* BN (space group F-43m), carbon incorporated on the boron sublattice paired with hydrogen in an interstitial position, charge -1, spin 1/2, about Cs symmetry, nucleus: B with 4 N at 1.49 to 1.59 Å, 2.38 Å from the atom with the most spin: PBEsol on HSE06 geometries (remark: this charge is never the stable one) isotropic ¹¹B hyperfine coupling constant 3.35 MHz, ¹¹B anisotropic hyperfine constant b (A∥ = a + 2b) 1.61 MHz, C<sub>Q</sub>(¹¹B) -0.82 MHz, Voronoi spin population of the atom 0.006 electrons